{"compound": "Sn3CdZn2O6", "space_group": "P3m1", "method": "sX-LDA", "calculated band-gap energy [eV]": 0.00}
{"compound": "CdZrPbO5", "space_group": "P-1", "method": "HISS+SOC", "calculated band-gap energy [eV]": 3.44}
{"compound": "Rb3Al2GaBi3H3", "space_group": "R3", "system": "under uniaxial strain of +1% in the [1-100] direction", "method": "GW (G0W0 from r²SCAN)", "calculated band-gap energy [eV]": 0.97}
{"compound": "Ba4Hf3O10", "space_group": "I4/mmm", "system": "8 GPa", "method": "AM05", "calculated band-gap energy [eV]": 3.70}